First-principles data

DFT (LDA) run on Cs₂Ag₂HfSe₂S₂ in C2 (remark: doubtful: it includes the strain energy of another functional's geometry) finished: mixing enthalpy with respect to C222 Cs₂Ag₂HfSe₄ and C222 Cs₂Ag₂HfS₄ = 2.130 meV per atom